DFT results

| Compound | Theory | Remark | Activation barrier from the separately adsorbed reactants [eV] |
|---|---|---|---|
| reaction CHNC(CH3)NC* + O* → CNC(CH3)NC* + OH* on the Ru(10-15) surface | r²SCAN+rVV10//rev-vdW-DF2 | the same calculation in rev-vdW-DF2 missed its lab check | 1.70 |